DFT results

[DFT-HSE06] 4H-SiC, Ag interstitial, net magnetization 0 μB (q = +1), 1 μB (q = 0) (remark: one charge is never the lowest (negative U); one vibration describes it poorly; from an extrapolated curve; such barriers missed their lab check, and real ones can be far lower): classical capture barrier from the configuration-coordinate curves (electron capture at charge +1) = 0.23 eV, Marcus capture barrier (electron capture at charge +1) = 0.04 eV, Marcus capture barrier (hole capture at charge 0) = 0.39 eV
[rev-vdW-DF2] reaction 2 Ni(EtCp)2(g) + 4 SiHCl3(g) → Ni2Si(s) + 4 EtCpH(g) + 3 SiCl4(g), EtCpH: 1-ethylcyclopentadiene (remark: this method missed its lab check, putting depositions too far uphill): electronic reaction energy = -3.44 eV, reaction free energy with each gas at 1 bar (200 °C) = -3.71 eV, reaction free energy with each gas at 1 bar (300 °C) = -3.80 eV, reaction free energy with each gas at 1 bar (400 °C) = -3.89 eV